Simulation summary

r²SCAN + Kubo-Greenwood on PBEsol geometries predicts that Ar randomly substituted for Ta in Ta [No. 229] (3.0 per 100 lattice sites, atoms at rest, averaged over directions) (remark: many defects may have changed form on relaxing) has a ρ_res of 23.6 μΩ·cm and a residual electrical resistivity normalized by defect concentration of 7.9 μΩ cm per % of sites. LDA + Kubo-Greenwood on PBEsol geometries predicts that randomly placed W atoms on Ru sites in Ru [P63/mmc] (6.2 per 100 lattice sites, atoms at rest, averaged over directions) has a ρ_res of 9.3 μΩ·cm and a residual electrical resistivity normalized by defect concentration of 1.5 μΩ cm per % of sites. PBEsol + Kubo-Greenwood gives the amorphous phase of Ru₄₈Al₁₂C₄₀ (melt-quenched, atoms at rest) (remark: the same calculation in r2SCAN missed its lab check on glasses; some light atoms bonded to each other; a learned potential made the glass) a residual dc resistivity of 244 μΩ·cm. PBEsol + Kubo-Greenwood gives randomly placed Br atoms on Mo sites in Mo [Im-3m] (6.0 per 100 lattice sites, atoms at rest, averaged over directions) a ρ_res of 49.7 μΩ·cm and a residual electrical resistivity normalized by defect concentration of 8.3 μΩ cm per % of sites. r²SCAN + Kubo-Greenwood on PBEsol geometries predicts that amorphous Ru45Mo30N25 (melt-quenched, atoms at rest) (remark: this method missed its lab check on glasses; a learned potential made the glass) has a residual dc resistivity of 148 μΩ·cm. PBEsol + Kubo-Greenwood gives Al randomly substituted for Si in NiSi [No. 62] (12.0 per 100 lattice sites, or 24% of the Si sites, atoms at rest, averaged over directions) (remark: over 15% unsure, as the sampled cells differ; the extrapolation to zero broadening is over 20% unsure; a cell changed shape, which a film might not allow) a ρ_res of 20.4 μΩ·cm and a residual electrical resistivity normalized by defect concentration of 1.7 μΩ cm per % of sites. PBEsol + Kubo-Greenwood predicts that randomly placed In atoms on Ir sites in Ir [Fm-3m] (12.0 per 100 lattice sites, atoms at rest, averaged over directions) has a ρ_res of 54.5 μΩ·cm and a residual electrical resistivity normalized by defect concentration of 4.5 μΩ cm per % of sites. LDA + Kubo-Greenwood on PBEsol geometries predicts that randomly placed Si atoms on Al sites in NiAl [Pm-3m] (25.0 per 100 lattice sites, or 50% of the Al sites, atoms at rest, averaged over directions) has a ρ_res of 12.9 μΩ·cm and a residual electrical resistivity normalized by defect concentration of 0.52 μΩ cm per % of sites. PBEsol + Kubo-Greenwood predicts that Cl randomly substituted for Rh in Rh [No. 225] (2.9 per 100 lattice sites, atoms at rest, averaged over directions) has a ρ_res of 11.8 μΩ·cm and a residual electrical resistivity normalized by defect concentration of 4.1 μΩ cm per % of sites. PBEsol + Kubo-Greenwood gives randomly placed Cl atoms on Mo sites in Mo3Si [Pm-3n] (6.2 per 100 lattice sites, or 8% of the Mo sites, atoms at rest, averaged over directions) (remark: many defects may have changed form on relaxing) a ρ_res of 86.6 μΩ·cm and a residual electrical resistivity normalized by defect concentration of 14 μΩ cm per % of sites. PBEsol + Kubo-Greenwood gives randomly placed Ga atoms on Cu sites in Cu [Fm-3m] (12.0 per 100 lattice sites, atoms at rest, averaged over directions) a ρ_res of 8.8 μΩ·cm and a residual electrical resistivity normalized by defect concentration of 0.73 μΩ cm per % of sites.